[SevenNet-l3i5 (machine-learned potential)] orthorhombic Ta4CuNi2 (space group No. 65): transverse elastic wave velocity in the polycrystal = 2.090 km/s, Debye temperature from elastic constants = 284.4 K
[HSE] monoclinic Zn3PCl3 (space group No. 6): transverse elastic wave velocity in the polycrystal = 2.086 km/s, Debye temperature from elastic constants = 237.1 K